Computed values

isolated slab with 8 metal-atom layers built from bulk ferroelectric Pca21 Hf₀.₅Zr₀.₅O₂ in the (011) orientation, polar axis along c, alternating Hf and Zr planes, 3 HCl adsorbed per 37 Å² surface cell on each side; LDA on r2SCAN+rVV10 geometries (remark: not checked against measurements; includes the effect of the field from its faces' net charge; the bare film is only metastable; it may have no barrier to the lower form; only metastable); ΔE per adsorbed HCl with respect to the clean film (negative when adsorption is favored) -1.749 eV